Simulation summary

[MS1] Cs₂TaBiO₆ [Fm3̄m, cubic]: density of states within about 0.2 eV of the Fermi level = 0.497 states/eV per atom
[HSE06 hybrid DFT] ScPtPdIn [Imm2, orthorhombic]: density of states within about 0.4 eV of the Fermi level = 0.383 states/eV per atom
[HSE06 hybrid DFT] FePSe [Pmn2₁, orthorhombic]: energy of formation = -0.2 eV per atom
[DFT (PBEsol)] InAsO₄ [Cmcm, orthorhombic]: mean electron mass = 0.28 electron masses